{"formula": "Fe2CoNa2O5", "sg": "P21, No. 4", "xc": "DFT (r2SCAN)", "formation enthalpy [eV atom⁻¹]": -1.63}